Computed values

At the r²SCAN on HSE06 geometries level, an oxygen-for-nitrogen substitution neighboring an iron-for-gallium substitution (O_N–Fe_Ga) in wurtzite GaN (P63mc, No. 186) (charge 0, spin 2, about Cs symmetry, nucleus: Ga with 4 N at 1.91 to 1.96 Å, 3.2 Å from the atom with the most spin, mean of 2 alike) shows a CQ(⁶⁹Ga) of -8.74 MHz and a ∫(ρ↑ − ρ↓) dV over the atom's Voronoi cell of 0.009 electrons.